## SrTiO3 (strontium titanate) [R-3, No. 148], (11-20) facet, 10.7-Å-thick slab
HISS results
theoretical minimum direct band gap: 6.032 eV
measured: bulk SrTiO3 (Pm-3m): smallest direct gap = 3.74 eV (photoelectrolysis quantum efficiency)

## SnO (tin monoxide) [Pca21, No. 29], nanosheet, 1 monolayer
HISS results
theoretical minimum direct band gap: 4.082 eV
harmonic mean of the directional hole effective masses: 0.899 m_0
measured: bulk SnO (P4/nmm): smallest direct gap = 2.27 eV

## Ag1 Ba1 Bi1 Te3 [P21/m, No. 11], (010) facet, 9.0-Å-thick slab
HLE16 results
theoretical minimum direct band gap: 1.621 eV

## S1 Se3 Zn4 [P3m1, No. 156], (11-20) facet, 9.8-Å-thick slab
HISS results
theoretical minimum direct band gap: 3.532 eV

## Br5 Cs1 Rb4 [Immm, No. 71], (001) facet, 12.2-Å-thick slab
HSE06 results
theoretical minimum direct band gap: 4.800 eV

## As3 Ga1 In3 P1 [Cm, No. 8], (010) facet, 8.4-Å-thick slab
HSEsol results
theoretical minimum direct band gap: 1.654 eV

## Bi1 Fr1 Zn1 [P-6m2, No. 187]
r²SCAN+SOC results
theoretical minimum direct band gap: 0.607 eV

## Al3 As2 P1 [I-4m2, No. 119]
HSE12 results
theoretical minimum direct band gap: 2.772 eV

## ScSe2, (001) film, about 10 Å thick
TASK results
theoretical minimum direct band gap: 1.872 eV

## LaPTe [Pnma], (010) surface, 4.0 Å film
r²SCAN results
theoretical minimum direct band gap: 0.822 eV

## Al2 B1 P3 [Imm2, No. 44]
r²SCAN+D3(BJ) results
theoretical minimum direct band gap: 1.454 eV

## In1 Nb1 O6 Sr2 [P21/c, No. 14], (010) facet, 11.5-Å-thick slab
HISS results
theoretical minimum direct band gap: 4.963 eV

## SrO2 (strontium peroxide) [Immm, No. 71], (001) facet, 9.7-Å-thick slab
HISS results
theoretical minimum direct band gap: 4.416 eV

## Br1 H1 O1 Sr1 [P63mc, No. 186]
HSE06 results
theoretical minimum direct band gap: 5.708 eV

## Cd1 Ge1 S4 Tl2 [I-42m, No. 121], (100) facet, 3.8-Å-thick slab
MGGAC results
theoretical minimum direct band gap: 1.375 eV

## Au1 Se3 Sr1 Y1 [P21/m, No. 11], (010) facet, 6.1-Å-thick slab
optB88-vdW results
theoretical minimum direct band gap: 0.985 eV

## Ga1 In5 Sb6 [C2, No. 5], (100) facet, 6.8-Å-thick slab
PBEsol results
theoretical minimum direct band gap: 0.301 eV

## Ca1 I6 K1 Sb1 [P312, No. 149], (11-20) facet, 11.8-Å-thick slab
PBEsol results
theoretical minimum direct band gap: 1.907 eV

## Cd1 Pb2 S3 [Cmcm, No. 63]
HSE12 results
theoretical minimum direct band gap: 1.627 eV
harmonic mean of the directional hole effective masses: 0.354 m_0

## Y2ScAlN4 [C2/m], (010) surface, 4.9 Å film
PBEsol results
theoretical minimum direct band gap: 0.588 eV

## Cd3 Mg1 S6 Zn2, (10-10)-oriented film, film thickness ca. 12 Å, Miller–Bravais indices {11-20} in the underlying hexagonal lattice
HSE06 results
theoretical minimum direct band gap: 3.261 eV

## Au1 Ga1 Se2 [P42/m, No. 84], (101) facet, 8.8-Å-thick slab
PBEsol results
theoretical minimum direct band gap: 1.866 eV

## Bi1 Cu1 Se3 Sn1 [P21/m, No. 11]
HSE06 results
theoretical minimum direct band gap: 1.405 eV

## Pd1 S1 Sn1 [Pca21, No. 29], (010) facet, 18.3-Å-thick slab
HISS results
remark: doubtful: the k-points may have missed a band edge, or a crossing of bands
theoretical minimum direct band gap: 0.582 eV